First-principles data

The reaction [C2H3O2]* + Ta(NMe2)5 → NMe2* + [C2H3O2]Ta(NMe2)4 (Ta(NMe2)5 = pentakis(dimethylamido)tantalum) at a full inhibitor layer of acetic acid (bound by AcOH + OH* → C2H3O2* + H2O; 3.4 per nm²) on amorphous SiO2 with 4.1 OH per nm² (1.45 nm² cell, gas at 10 Pa) was studied in transition-state theory on r2SCAN+rVV10 (remark: not checked against measurements; from a constrained structure, not a true saddle; one patch of a glass that a learned potential made; the slab has a lower form; with estimated vibrations), where its log10 of the site-normalised net rate (s⁻¹) at 150 °C, parallel reactions not considered equals -22.7, its log10 of the site-normalised net rate (s⁻¹) at 250 °C, parallel reactions not considered equals -19.3 and its log10 of the site-normalised net rate (s⁻¹) at 350 °C, parallel reactions not considered equals -17.0.